Simulation summary

| Formula | Space group | System | Theory | Remark | Result |
|---|---|---|---|---|---|
| Ba2CuN2 | I4/mmm, No. 139 | neutral interstitial oxygen atom (O_i), 25 atoms per supercell | LDA | - | N(E) within ~0.4 eV of EF 0.569 states/eV per atom |
| ordered Mg0.5Zn0.5Pd(110) slab | P4/mmm, No. 123 | 8.3 Å slab | GGA-PBEsol | - | WF 4.20 eV |
| ordered Sr0.5Ca0.5O2(010) slab | C2/m, No. 12 | 4.7 Å slab | HSE06 | - | ionisation energy 4.57 eV |
| BiIn2Sb3Te9 | P1, No. 1 | neutral tellurium vacancy defect (VTe) (site 7 of 9), 30-atom supercell, elemental reference states | rVV10 | - | formation energy E_f 1.22 eV |
| NbPdSi | Pnma | (110) surface, 9.7 Å film | HISS | - | WF 4.18 eV |
| LiSrP(11-20) slab | P-6m2, No. 187 | 4.2 Å slab | LDA | doubtful | WF 2.18 eV |
| stannite-type Cu2CdSiTe4 | - | substitutional silver on the copper site (AgCu), 1 in every 8 substituted | GGA-PBEsol | - | ΔE_sub 0.09 eV |
| Pt2NiCu3 | C2/m | (100) surface, 11.7 Å film | GAM | doubtful: it includes the strain energy of another functional's geometry | γ_surf 1.74 J m⁻² |